Crystal, Space group, Functional, Mean distance from the Co site to its 10 nearest neighbours [Å]
IrCoNi₂Si₄, Pm, DFT (PBEsol), 2.503